DFT results

C2 Si1 Zr1 (#156), under biaxial strain of +2.4% in the (0001) plane, other dimensions fixed
functional: PET-OMAD-S (machine-learned potential)
energy relative to the unstrained cell: 16.12 meV/atom
mean in-plane stress, positive in tension: 7.720 GPa

Ir3Au (R-3m), +1% biaxial strain in the (0001) plane
functional: SevenNet-0 (machine-learned potential)
energy relative to the unstrained cell: 2.805 meV/atom
mean in-plane stress, positive in tension: 2.983 GPa

beta-MoSi2, strained +3.6% in shear between [1-100] and [0001]
functional: r2SCAN+D3(BJ)
energy relative to the unstrained cell: 8.565 meV/atom
shear stress: 5.816 GPa

MoSeTe (R3m), +3% biaxial strain in the (0001) plane
functional: vdW-DF-cx
energy relative to the unstrained cell: 21.18 meV/atom
mean in-plane stress, positive in tension: 4.948 GPa

Au2 Mo1 Pt2 (#164), uniaxial strain ∥ [1-100]: -1%
functional: EAM (force field)
energy relative to the unstrained cell: 0.475 meV/atom
uniaxial stress, positive in tension: -0.976 GPa

Au1 Ba2 Cl1 O2 (#166), ε_biax = -1% in the (11-20) plane
functional: PBEsol
energy relative to the unstrained cell: 0.993 meV/atom
mean in-plane stress, positive in tension: -0.634 GPa

Cl1 In1 (#63), ε_biax = -0.75% in the (001) plane
functional: r2SCAN
energy relative to the unstrained cell: 0.175 meV/atom
mean in-plane stress, positive in tension: -0.129 GPa

4H-Ge (#194), under biaxial strain of +3.6% in the (11-20) plane, other dimensions fixed
functional: PBEsol
energy relative to the unstrained cell: 29.18 meV/atom
mean in-plane stress, positive in tension: 5.230 GPa

tetragonal PbTiO3 (P4mm), +1% biaxial strain in the (100) plane
functional: r2SCAN
energy relative to the unstrained cell: 1.079 meV/atom
mean in-plane stress, positive in tension: 1.278 GPa

Hf2 N3 Y1 (#164), uniaxial strain ∥ [0001]: +2%
functional: SevenNet-0 (machine-learned potential)
energy relative to the unstrained cell: 3.412 meV/atom
uniaxial stress, positive in tension: 4.451 GPa

Sc4Au3In (R-3m), +2% biaxial strain in the (10-10) plane
functional: PET-OMat-S (machine-learned potential)
energy relative to the unstrained cell: 6.651 meV/atom
mean in-plane stress, positive in tension: 2.554 GPa

As1 Ba4 Bi1 O8 (#65), uniaxial strain ∥ [100]: +1.5%
functional: r2SCAN-L
energy relative to the unstrained cell: 1.264 meV/atom
uniaxial stress, positive in tension: 1.817 GPa

Al3 Cu1 P2 Se2 (#115), ε_biax = +2% in the (001) plane
functional: r2SCAN+D3(BJ)-ATM
energy relative to the unstrained cell: 5.717 meV/atom
mean in-plane stress, positive in tension: 2.161 GPa

Al2 Ca1 Te4 (#125), ε_biax = +1% in the (001) plane
functional: WC
energy relative to the unstrained cell: 0.949 meV/atom
mean in-plane stress, positive in tension: 0.578 GPa

zinc-blende SiGe (#216), ε_biax = +1.2% in the (110) plane
functional: GFN1-xTB (tight binding)
energy relative to the unstrained cell: 2.968 meV/atom
mean in-plane stress, positive in tension: 1.727 GPa

Al2 B2 Ga1 Sb5 (#160), uniaxial strain ∥ [0001]: -1%
functional: r2SCAN
energy relative to the unstrained cell: 1.071 meV/atom
uniaxial stress, positive in tension: -1.396 GPa

C2 Ge1 Si4 Sn5 (#8), ε_biax = -1% in the (001) plane
functional: r2SCAN
energy relative to the unstrained cell: 2.712 meV/atom
mean in-plane stress, positive in tension: -2.019 GPa

Mg2 S3 Te1 Zn2 (#160), ε_biax = +0.75% in the (0001) plane
functional: SevenNet-l3i5 (machine-learned potential)
energy relative to the unstrained cell: 0.740 meV/atom
mean in-plane stress, positive in tension: 0.655 GPa

Al3 Ga1 N4 (#156), uniaxial strain ∥ [0001]: +1.5%
functional: PBEsol
energy relative to the unstrained cell: 2.365 meV/atom
uniaxial stress, positive in tension: 5.013 GPa

wurtzite AlN, +1% strain along [0001], no Poisson relaxation
functional: PBEsol
energy relative to the unstrained cell: 1.155 meV/atom
uniaxial stress, positive in tension: 3.538 GPa

Co3 Si1 (#194), ε_biax = +3% in the (10-10) plane
functional: GFN1-xTB (tight binding)
energy relative to the unstrained cell: 19.09 meV/atom
mean in-plane stress, positive in tension: 8.376 GPa

SrPbF6 (R-3), +4.5% shear strain between [1-100] and [11-20]
functional: r2SCAN
energy relative to the unstrained cell: 1.749 meV/atom
shear stress: 0.431 GPa

AgCuF6 (R-3), -1.2% biaxial strain in the (11-20) plane
functional: SevenNet-0 (machine-learned potential)
energy relative to the unstrained cell: 0.689 meV/atom
mean in-plane stress, positive in tension: -0.601 GPa

beta-MoB (#63), ε_biax = +0.8% in the (001) plane
functional: MACE-MPA-0 (machine-learned potential)
energy relative to the unstrained cell: 2.830 meV/atom
mean in-plane stress, positive in tension: 5.361 GPa

H6 Rb3 Rh1 (#225), uniaxial strain ∥ [110]: -2.4%
functional: MACE-MPA-0 (machine-learned potential)
energy relative to the unstrained cell: 0.966 meV/atom
uniaxial stress, positive in tension: -0.814 GPa

Al2 Ga1 In3 Sb6 (#157), ε_biax = +0.75% in the (0001) plane
functional: PBEsol
energy relative to the unstrained cell: 1.116 meV/atom
mean in-plane stress, positive in tension: 0.743 GPa

1T-SnSe2 (#164), strained +3.38% in shear between [11-20] and [0001]
functional: LDA
energy relative to the unstrained cell: 0.955 meV/atom
shear stress: 0.344 GPa

Ba1 Mo2 O8 Sr1 (#6), ε_biax = +1.6% in the (100) plane
functional: r2SCAN
energy relative to the unstrained cell: 1.322 meV/atom
mean in-plane stress, positive in tension: 0.817 GPa

sinoite (Si2N2O), ε_biax = -3% in the (010) plane
functional: PET-OMAD-S (machine-learned potential)
energy relative to the unstrained cell: 20.45 meV/atom
mean in-plane stress, positive in tension: -9.049 GPa

Ir1 P1 S1 (#198), +3.6% strain along [001], no Poisson relaxation
functional: r2SCAN
energy relative to the unstrained cell: 25.70 meV/atom
uniaxial stress, positive in tension: 14.35 GPa

Cd2 Mg1 S3 (#119), +1.5% strain along [001], no Poisson relaxation
functional: PET-OMAD-S (machine-learned potential)
energy relative to the unstrained cell: 1.135 meV/atom
uniaxial stress, positive in tension: 1.017 GPa

wurtzite BeTe (#186), ε_biax = +2.4% in the (0001) plane
functional: SCAN+rVV10
energy relative to the unstrained cell: 11.49 meV/atom
mean in-plane stress, positive in tension: 3.275 GPa